Computed values

Q: What does DFT-r2SCAN give for ordered In1.5Al0.5NSb (Pmm2)?
A: The E_form is 0.01 eV per atom.

Q: What does DFT-r2SCAN give for A15 Nb3Au?
A: The E_form is -0.13 eV per atom.

Q: What does r2SCAN+rVV10+SOC give for HfNb3P4 (Pm-3m)?
A: The E_form is -0.87 eV per atom.

Q: What does DFT-r2SCAN give for TiNbMg (Imm2)?
A: The E_form is 0.18 eV per atom.

Q: What does WC give for Ti3Li (P4/mmm) (remark: doubtful: it includes the strain energy of another functional's geometry)?
A: The E_form is 0.16 eV per atom.

Q: What does DFT-r2SCAN give for ordered W0.25Mo0.75SeTe (P3m1) (remark: doubtful: it includes the strain energy of another functional's geometry)?
A: The E_form is -0.45 eV per atom.

Q: What does r2SCAN+SOC give for ordered In0.25Ga0.75As (Pm)?
A: The E_form is -0.41 eV per atom.

Task: estimate the DFT-PBEsol result for ordered Mg0.4Cd0.4Hg0.2Te (R3m).
Answer: E_form -0.51 eV per atom

Task: estimate the DFT (LDA) result for Zn4OS3 (P-43m) (remark: doubtful: it includes the strain energy of another functional's geometry).
Answer: E_form -1.02 eV per atom

Q: What does TPSS give for ordered Cs0.5Rb0.5CaBi (P4mm)?
A: The E_form is -0.76 eV per atom.

Q: What does DFT-PBEsol give for Ti2MoGa (P4/mmm)?
A: The E_form is -0.42 eV per atom.

Q: What does DFT-r2SCAN give for Rb2MnCl5Br (I4mm)?
A: The E_form is -1.71 eV per atom.